DFT results

* CsRbI2 [P4/mmm]: DFT (r2SCAN) density 4.24 g/cm³, energy above competing phases 16 meV/atom, cohesive energy 2.72 eV/atom
* RbCrCl3 [C2/c]: r2SCAN+rVV10 density 3.16 g/cm³, energy above competing phases 17 meV/atom, cohesive energy 3.54 eV/atom
* B6 Gd2 Os1 [No. 55]: DFT (r2SCAN) density 9.60 g/cm³, energy above competing phases -37 meV/atom, cohesive energy 6.57 eV/atom, states at Fermi level 0.05 per eV per atom
* B2 Co3 Ni4 Tm3 [No. 160]: DFT-PBE density 10.09 g/cm³, energy above competing phases 5 meV/atom, states at Fermi level 0.30 per eV per atom